formula  symmetry  system  theory  remark  result
hydroxylated α-Al₂O₃(0001) surface with 15.3 bridging OH groups per nm²  -  band of the bend of CH bonded to two C (mixed with the skeletal bend at CH bonded to two C and Hf; the 4th highest in wavenumber of 7 such; one mode per cell) at the reacting site after the step O-H* + Hf(MeCp)2Me(OMe) → O-Hf(MeCp)2(OMe)* + CH4, A_cell = 1.4 nm²  PBEsol  not checked against measurements; the product may have lower forms  out-of-plane IR intensity per cell 0.0 km/mol
an isolated pair of neutral Ne and Se atoms  -  lowest electronic state found, relative to the separate atoms  scalar-relativistic MP2  not checked against measurements  interatomic potential energy U(r) at r = 1 Å 51.73 eV; interatomic potential energy U(r) at r = 1.1 Å 32.08 eV; interatomic potential energy U(r) at r = 1.2 Å 20.41 eV; interatomic potential energy U(r) at r = 1.3 Å 13.34 eV; interatomic potential energy U(r) at r = 1.4 Å 8.984 eV; interatomic potential energy U(r) at r = 1.5 Å 6.254 eV
pristine (100) surface of TiN  -  reaction [C6H4N3]* + MoO2Cl2 → Cl* + [C6H4N3]MoO2Cl* at a full inhibitor layer of benzotriazole (bound by benzotriazole → C6H4N3* + ½ H2; 5.0 per nm²), less one molecule per cell,, A = 1.78 nm², P = 10 Pa  transition-state theory on optB88-vdW//r2SCAN+rVV10  not checked against measurements; an unconfirmed saddle; its electronic state is in doubt; the product can fall back, so it assumes a further step that takes 1 s; with estimated vibrations  log10 of net reaction events per site per second at 250 °C, disregarding competing reactions -15.0; log10 of net reaction events per site per second at 400 °C, disregarding competing reactions -15.0; log10 of net reaction events per site per second at 550 °C, disregarding competing reactions -15.0
isolated neutral Fe–Hg atom pair  -  different orbitals for different spins, lowest state found  scalar-relativistic r2SCAN  spin-contaminated, so the true ground state's may differ  net number of unpaired spins at a separation of 0.5 Å 0.00; net number of unpaired spins at a separation of 1 Å 0.00; net number of unpaired spins at a separation of 1.5 Å 2
amorphous InZnO_x (In/Zn = 5/1)  -  O atom (bonded to 3 In at 2.05 to 2.12 Å), defect-free quenched configuration #1  HSE06 on r2SCAN geometries  such values missed their lab check; a learned potential made the glass  nuclear quadrupole coupling constant C_Q of ¹⁷O 3.53 MHz
non-crystalline SiO₂ with 1 mol of OH per 6 mol of Si (simulation cell Si₃₆O₇₅H₆)  -  reaction Si-OH + NH3 → Si-NH2 + H2O of one molecule with one Si-OH bond, at one 1.61 Å bond picked for a low transition state, with the attacked Si bonded to 4 O, and the leaving O to 1 H and 1 Si at an angle of 131° to the bond, with the molecule beside it, before it reacts  r2SCAN+rVV10  the glass is a bond-switching model  Si–O distance (attacked atom to leaving atom) 1.61 Å; r(Si_attacked–N_molecule) 3.96 Å; d(N_molecule–H_transferred) 1.02 Å; distance between the leaving-group oxygen and the transferring hydrogen 3.87 Å
amorphous Si3N4 with 4.3 NH2 and 4.3 NH per nm²  -  reaction N-H* + Ru(tmm)(CO)3 → N-Ru(CO)3(tmm·H)* (Ru(tmm)(CO)3 = tricarbonyl(trimethylenemethane)ruthenium) at a full inhibitor layer of benzoic acid (bound by PhCOOH + NH2* → C7H5O2* + NH3; 4.3 per nm²), less one molecule per cell,, 1.16 nm² cell, gas at 10 Pa  transition-state theory on HSE06-D3(BJ)//r2SCAN+rVV10  not checked against measurements; from a constrained structure, not a true saddle; its edge-sharing tetrahedra may be unusually reactive; one patch of a glass that a learned potential made; the product can fall back, so it assumes a further step that takes 1 s; the slab has a lower form; the true top may be higher; with estimated vibrations  log10 of net reaction events per site per second at 150 °C, disregarding competing reactions -36.6; log10 of net reaction events per site per second at 250 °C, disregarding competing reactions -32.2; log10 of net reaction events per site per second at 350 °C, disregarding competing reactions -29.2
the reaction CNC(CH3)NC* → CH3CNC* + CN* on Ru(10-15)  -  -  rev-vdW-DF2  not checked against measurements  ΔEr (each adsorbed species calculated separately) -0.59 eV
isolated neutral V–I atom pair  -  different orbitals for different spins, lowest state found  scalar-relativistic r2SCAN  -  net number of unpaired spins at a separation of 1.5 Å 4; net number of unpaired spins at a separation of 1.6 Å 4; net number of unpaired spins at a separation of 1.8 Å 4; net number of unpaired spins at a separation of 2 Å 4; net number of unpaired spins at a separation of 2.2 Å 4
otherwise adsorbate-free In₀.₅Ga₀.₅P(110) surface  -  reaction H* + H* → H2(g) (recombinative desorption) at two bonded surface atoms (Ga-H and P-H), lateral cell area of 1.36 nm²  r2SCAN+rVV10  one random arrangement of the alloy  net charge of the reacting P atom from Bader analysis of the transition state -0.73 e; net charge of the reacting Ga atom from Bader analysis of the transition state 0.92 e
Co (0001), bare  -  reaction Ru(tmm)(CO)3 → Ru(tmm)(CO)2* + CO* (Ru(tmm)(CO)3 = tricarbonyl(trimethylenemethane)ruthenium) at a full inhibitor layer of aniline (bound by aniline → C6H6N* + ½ H2; 2.0 per nm²), less one molecule per cell,, slab cell with a surface area of 1.47 nm²  optB88-vdW//r2SCAN+rVV10  not checked against measurements; from a constrained structure, not a true saddle  energy of the transition state with respect to the separated reactants -3.29 eV; ΔETS, inhibited minus uninhibited surface, each at its best site -1.07 eV
SnO₂ (P42/mnm) heavily doped with Ge to 1.7×10²¹ cm⁻³ (6.25% substitution of Sn)  -  periodic charge-neutral doping, pristine r2SCAN lattice constants, SOC not included  TASK on r2SCAN geometries  not checked against measurements  rms electron–defect scattering matrix element of the dopant multiplied by supercell volume Ω, for q = 0.82 Å⁻¹ at 1.90 eV from the conduction band edge 5 eV Å³
Si(nPr)(OMe)3 adsorbed on bare W(110)  -  coverage 0.67 per nm², reacted: split into SiC5H13O2 (on W) and CH3O (on W), 1 Si-O bond opened  r2SCAN+rVV10  this method missed its lab check; other products may be lower  reactive adsorption energy relative to the gas-phase molecule (negative = exothermic) -2.76 eV
CoSi₂ (cobalt disilicide)  Fm-3m  random distribution of interstitial oxygen, c = 12.1/100 per lattice site  r2SCAN on PBEsol geometries  -  Fermi-level DOS per atom 0.25 states/(eV atom)
asymmetric (-1 -3 5)/(-2 0 1) GB with 64° misorientation in MnP-type NiSi  -  -  r²SCAN  -  interfacial excess volume per unit area 0.16 Å; shortest silicon-silicon distance 2.39 Å; shortest Si-Ni contact 2.19 Å; shortest nickel-nickel distance 2.41 Å
layered Ruddlesden-Popper perovskite Sr₃Ti₂O₇  -  (001) film at -3% biaxial strain, space group Ccce, the ideal Ruddlesden-Popper cell's axes a ≤ b  LDA  the same calculation in PBEsol on the r2SCAN+rVV10 structure missed its lab check  optical relative permittivity parallel to a 5.64; ε^∞_bb 5.64; ε∞ (E ∥ c) 5.21
the gas-phase ligand exchange Pt(CH3)2(CO)2 + BH3 → PtH(CH3)(CO)2 + BH2CH3  -  -  ωB97X-D3(BJ)  -  ΔS‡(298 K, 1 bar) relative to separated reactants on the singlet surface -158.1 J/(mol K); ΔE_ZPE (singlet TS minus separated reactants) 11.5 kJ mol⁻¹
α-cristobalite SiO2(101) with 4.9 single silanols per nm²  -  band of the Si-O stretch of OH bonded to Si (mixed with the motion of the slab's own bonds; the lower in wavenumber of 2 such; one mode per cell) at the reacting site after the step O-H* + Hf(MeCp)2Me(OMe) → O-Hf(MeCp)2(OMe)* + CH4, 1.6 nm² cell  r2SCAN+rVV10  not checked against measurements; the product may have lower forms  out-of-plane IR intensity per cell 72 km/mol
amorphous TiO2 with 4.1 OH per nm²  -  reaction Ru(EtCp)2 → Ru(EtCp)* + EtCp* (Ru(EtCp)2 = bis(ethylcyclopentadienyl)ruthenium), 1.46 nm² cell  r2SCAN+rVV10  this method missed its lab check on barriers; a higher saddle may lie on the way; one patch of a glass that a learned potential made; the saddle covers only part of the step; the saddle may be that of another motion  Ea from the adsorbed state 3.08 eV; energy of the transition state with respect to the separated reactants 1.82 eV
titanium-doped o-HfO₂ (Pbcn), dopant content 6.25% of cation sites  -  lattice-matched to the polar phase's (111) plane under +1% biaxial strain, own minimum-energy orientation, cation disorder from a single Hf₃₀Ti₂O₆₄ SQS  r2SCAN+rVV10  -  Bader charge of Ti (average) 2.37 e; Bader charge of Hf (average) 2.74 e; Bader charge of O (average) -1.36 e
Pca21-phase Hf₀.₅Zr₀.₅O₂ with silicon on 6.25% of its cation sites and charge-uncompensated vacancies on 3.12% of its O sites  -  fully relaxed, one Hf₁₅Zr₁₅Si₂O₆₂ special quasirandom structure (SQS), single-domain, x_1 along the long axis and x_3 along P, with P referenced to fluorite  r2SCAN+rVV10  the polar phase is strongly distorted; functionals disagree widely  clamped-ion e33 0.51 C/m2; e33 (internal-strain contribution) -1.98 C/m2
C (carbon)  Fd-3m  point defect K_C  r2SCAN with HSE06 band edges  such peaks were too low in GaN  vertical emission energy for radiative electron capture by the +1 state 2.82 eV
4H-SiC  P63mc  interstitial Ta, in its lowest form at each charge  DD-r2SCAN  not checked against measurements  relaxation volume in charge state +3 with the Fermi level at the valence band maximum 18.2 Å^3; relaxation volume at charge +3, Fermi level at the bottom of the conduction band 19.6 Å^3; strain derivative of the defect formation energy, dE_f/dε, for biaxial tension in the (001) plane, q = +3, EF at the VBM -494 meV/%; minimum ∂E_form/∂ε over orientations, uniaxial tension along [100] with lateral relaxation, charge state +3, Fermi level at Ev -213 meV/%; maximum strain derivative of the defect formation energy over orientations, uniaxial tension along [100], charge state +3, Fermi level at the VBM -189 meV/%
dissociative electron attachment to gas-phase TaF₄(NCO) yielding F⁻ and TaF₃(NCO)  -  -  B2GP-PLYP-D3(BJ)//ωB97X-D3(BJ)  not checked against measurements  thermochemical onset at 0 K 2.62 eV
the reaction HfCl* → Hf* + Cl* on Si-terminated HfSi(210) (axes b < c < a)  -  -  harmonic transition-state theory on rev-vdW-DF2  this method missed its lab check on barriers  log10 of the forward rate coefficient in s⁻¹ at 200 °C 0.5; log10 of the forward rate coefficient in s⁻¹ at 300 °C 2.6; log10 of the forward rate coefficient in s⁻¹ at 400 °C 4.1; base-10 logarithm of the per-site reverse rate constant in s⁻¹ at 300 °C and unit coverages 10.7
fluorine incorporated in place of oxygen in an amorphous oxide of In, Ga and Zn in the atomic ratio 2:1:2  -  O site with d(O–Zn) = 1.97 Å and d(O–In) = 2.04, 2.09 Å in the defect-free cell  HSE06  a learned potential made the glass; not checked against measurements; one site in one model  (+1/−1) level's depth below the conduction band minimum -1.47 eV
wurtzite ZnO  P63mc  Mn on Zn's site, net spin 3 μB at charge +2 and 4 μB at charge +1  HISS  such barriers missed their lab check, and real ones can be far lower  height of the crossing point above the initial-state minimum in the configuration coordinate diagram, hole capture at q = +1 0.20 eV
PH₃(ads) on RhAl(110) with Al/Rh termination  -  -  RPBE//rev-vdW-DF2  the same calculation in rev-vdW-DF2 missed its lab check  binding energy to the surface (negative if bound) -1.09 eV
a free-standing (001) film of 8 cation layers cut from non-polar orthorhombic (Pbcn) HfO2  -  indexed on a 4.9 × 5.7 × 5.2 Å cell, bare  one-shot HSE06 on r2SCAN+rVV10 orbitals and geometries  not checked against measurements  surface formation energy (mean of both faces) 1.65 J m-2; total energy relative to the bulk m-phase (P21/c) 425.9 meV per cation; relative energy of the parent bulk polymorph, referenced to bulk monoclinic P21/c 65.4 meV per cation
otherwise unpassivated Si(001)-(2×1)  -  reaction I* + H* → HI(g) (recombinative desorption) at neighbouring atoms of two dimers in one row (Si-I and Si-H), lateral cell area of 2.36 nm²  rev-vdW-DF2//r2SCAN+rVV10  not checked against measurements; a bare dimer is flat rather than buckled in some state; the reference surface relaxed to a lower form  ΔE_rxn (separated products) 2.44 eV
non-crystalline In–Ga–Zn oxide with [In]:[Ga]:[Zn] = 2:3:1  -  Ga atom (neighbours O at 1.85, 1.86 and 1.86 Å; H at 1.61 Å; nearest metal Ga at 3.08 Å; 1.61 Å from the defect) at an O vacancy holding one H (charge +1; as H on metal; the missing O was bonded to 1 In, 2 Ga and 1 Zn; nearest metals Ga at 2.0 Å, Ga at 2.2 Å, Zn at 2.2 Å, In at 2.6 Å and Ga at 2.9 Å)  HSE06 ΔSCF on r2SCAN geometries  not checked against measurements; a learned potential made the glass; includes a lasting rearrangement of the glass; without the cell's charged background, about 0.2 eV higher per unit of positive charge  gallium 2p core-level binding energy minus its mean value in the film without defects 0.13 eV
InGaZnO₄ in the amorphous state  -  O atom (bonded to 2 Ga and 1 Zn; to 1 In, 2 Ga and 1 Zn without the defect; 2.67 Å from the defect) at an O vacancy (charge +2; the missing O was bonded to 2 Ga and 1 Zn; nearest metals Ga at 2.3 Å, Zn at 2.6 Å, Ga at 3.0 Å, Ga at 3.4 Å and Zn at 3.4 Å)  r²SCAN  such values missed their lab check; a learned potential made the glass  nuclear quadrupole coupling constant C_Q of ¹⁷O 5.08 MHz; quadrupolar asymmetry parameter ηQ 0.37